DFT results

Task: estimate the r2SCAN result for ScFe6Ga6 (Immm).
Answer: Vzz(Sc) -1.46 ×10²¹ V/m², EFG asymmetry (Sc) 0.33, magnitude of the Sc quadrupole coupling constant 7.75 MHz and highest-frequency Sc NQR line 1.64 MHz

Q: What does r2SCAN+rVV10 give for Ba5BiAt5 (C2/m)?
A: The Vzz(Bi) is 10.8 ×10²¹ V/m², the EFG asymmetry (Bi) is 0.86, the magnitude of the Bi quadrupole coupling constant is 110 MHz and the highest-frequency Bi NQR line is 17.2 MHz.

Task: estimate the r2SCAN result for CrNi14Pt (P4/mmm).
Answer: Vzz(Cr) -1.56 ×10²¹ V/m², EFG asymmetry (Cr) 0.00, magnitude of the Cr quadrupole coupling constant 5.64 MHz and highest-frequency Cr NQR line 2.82 MHz

Task: estimate the r2SCAN result for SrTm2S4 (Pnma).
Answer: Vzz(Sr) 0.30 ×10²¹ V/m², EFG asymmetry (Sr) 0.69, magnitude of the Sr quadrupole coupling constant 2.19 MHz and highest-frequency Sr NQR line 0.350 MHz